DFT results

## InGaZnO₄ (amorphous), O atom (neighbours Ga at 1.89 Å (which has 4 O), Zn at 2.01 Å (4 O), Zn at 2.11 Å (4 O), In at 2.17 Å (5 O); 2.4 Å from the defect) at an O vacancy holding one H (charge +1; as H on metal; the missing O was bonded to 2 In and 1 Zn; nearest metals In at 2.1 Å, In at 2.1 Å, Zn at 2.3 Å, Ga at 2.9 Å and Zn at 3.1 Å)
HSE06 on r2SCAN geometries results
remark: such values missed their lab check; a learned potential made the glass; the structure isn't a minimum in HSE06
quadrupole coupling C_Q of ¹⁷O: -1.54 MHz
field-gradient asymmetry η: 0.81